tin titanium molybdenum selenide (SnTiMoSe6) (space group P3m1, no. 156), fixed SnZrMoSe6 cell; r²SCAN+rVV10 (remark: doubtful); magnetization M: 0.01 μB per atom
copper iron aluminum oxide (Cu2FeAlO4) (space group P312, no. 149); GAM; largest local spin magnetic moment μ_spin: 3.998 μB
Ni-Pd-In compound Ni5PdIn2 (space group I4/mmm, no. 139); HSE06 (remark: doubtful); G_H: 37.76 GPa; Young's modulus (Voigt–Reuss–Hill average): 103.9 GPa; elastic constant C11: 238.7 GPa; elastic constant C12: 71.45 GPa; elastic constant C13: 120.4 GPa; elastic constant C33: 163.2 GPa
Fe-Co-Au compound FeCo3Au3 (space group Cm, no. 8), ε_[100] = +3%, uniaxial; PBEsol; longest Au–X distance (X = first-shell neighbor): 2.946 Å; average transverse strain: -1.130 %